Crystal; Symmetry; Case; Theory; Remark; ΔE‡_diss from H₂(g) (r²SCAN) [eV]
Rh₄CuIn₅; P4/m; (3 1 0) facet; r2SCAN; on (310), nearest to Rh; 0.06